Calculated properties

At the DFT (PBEsol) level, a neutral vacant S site in anhydrite (CaSO₄) (Cmcm) (36-atom cell) shows an average outward relaxation of the first-neighbor shell around the defect of -0.223 angstrom and a largest atomic shift in the host crystal of 0.236 angstrom.

According to PET-OMAD-S (machine-learned potential), InGa₃NAs₃ (Pmm2) has a volume of 21 Å³ per atom.